First-principles data

orthorhombic Ta2MoN3 (Pmc21, #26), neutral vacancy on the N sublattice (VN) (next to 2 Mo and 3 Ta), 24-atom cell, from the pure elements
functional: OFR2
remark: doubtful: it includes the strain energy of another functional's geometry
ΔEf: 2.21 eV